{"compound": "monoclinic Tl3Ce2SnS6", "space_group": "C2/m", "method": "r²SCAN+rVV10", "nearest-neighbour bond length d(Ce–S) [Å]": 2.78, "nearest-neighbour bond length d(Sn–S) [Å]": 2.88, "nearest-neighbour bond length d(Tl–S) [Å]": 3.17}
{"compound": "monoclinic IrCu2", "space_group": "C2/m", "method": "r2SCAN meta-GGA", "Ir 5d PDOS per atom integrated over occupied states": 8.0, "centroid of the occupied Ir 5d PDOS (E_F = 0) [eV]": -3.58, "Cu 3d PDOS per atom integrated over occupied states": 9.8, "centroid of the occupied Cu 3d PDOS (E_F = 0) [eV]": -2.86}
{"compound": "CaZnNp2O8", "space_group": "Cmmm", "method": "HSE06 hybrid DFT", "theoretical E_g^dir [eV]": 3.32}
{"compound": "tetragonal GdRu2P2", "space_group": "I4/mmm", "method": "r2SCAN meta-GGA", "reflectivity (450 nm) [%]": 43, "reflectivity (550 nm) [%]": 46, "reflectivity (633 nm) [%]": 48, "reflectivity (650 nm) [%]": 48}
{"compound": "triclinic CsTaSiS5", "space_group": "P-1", "method": "r²SCAN+rVV10", "nearest-neighbour bond length d(Si–S) [Å]": 2.10, "nearest-neighbour bond length d(Ta–S) [Å]": 2.32, "nearest-neighbour bond length d(Cs–S) [Å]": 3.50}
{"compound": "trigonal CaZrIrO6", "space_group": "P-31c", "method": "r²SCAN + SOC", "magnetic anisotropy energy density [MJ/m³]": 7.18, "magnetic anisotropy energy (MAE) [meV per magnetic atom]": 5.4}
{"compound": "monoclinic ScZr4Ru", "space_group": "C2/m", "method": "r2SCAN meta-GGA", "L*": 79, "a* coordinate in CIELAB color space": 3, "color parameter b*": -2, "C* value in CIELAB color space": 3}
{"compound": "tetragonal Pd5Au2Ga", "space_group": "I4/mmm", "method": "r2SCAN meta-GGA", "real part ε_1 of the complex permittivity for 633 nm light": -12, "imaginary dielectric function ε_2(633 nm)": 20}
{"compound": "tetragonal CaMg9Zn2", "space_group": "I4_1/amd", "method": "r2SCAN meta-GGA", "Fermi-level DOS projected onto Ca 3d orbitals (per eV per Ca atom)": 0.58, "Fermi-level DOS projected onto Zn 3d orbitals (per eV per Zn atom)": 0.003}
{"compound": "rhombohedral BiRuF6", "space_group": "R-3", "method": "r2SCAN meta-GGA", "dE_g/dP [meV/GPa]": -29.2, "theoretical band gap volume deformation potential [eV]": 0.58, "theoretical volume deformation potential of the minimum direct band gap [eV]": 0.58, "slope of ln(magnetic moment) vs. ln(volume)": 0.10, "bulk modulus under hydrostatic loading [GPa]": 20.0}
{"compound": "orthorhombic NbOF3", "space_group": "Aem2", "method": "r²SCAN+rVV10", "average electron effective mass [m_e]": 0.84}
{"compound": "orthorhombic LiMnPaS4", "space_group": "Imma", "method": "HSE06 hybrid DFT", "theoretical E_g^dir [eV]": 2.00, "theoretical band gap in the presence of spin-orbit coupling [eV]": 1.83}